Q: What does r²SCAN molecular dynamics give for the recoil ejection of SiH2 from the surface of Si(110), with one H on each top Si atom, then modified (added H: 1.6 per nm²) (kick along the outward normal to the group SiH2 as a whole, which has 2 Si-Si bonds to the surface and whose Si lies 1.30 Å below the highest atom, 1.25 nm² cell at 0 K, one trajectory after a recoil of 6.839 eV)?
A: The atomic-sphere magnetic moment of the SiH$_{2}$ group at t = 8.22 fs is 0.00 μB, the atomic-sphere magnetic moment of the SiH$_{2}$ group at t = 17.37 fs is 0.00 μB, the atomic-sphere magnetic moment of the SiH$_{2}$ group at t = 28.11 fs is 0.00 μB, the atomic-sphere magnetic moment of the SiH$_{2}$ group at t = 42.12 fs is 0.00 μB and the atomic-sphere magnetic moment of the SiH$_{2}$ group at t = 65.56 fs is 0.00 μB.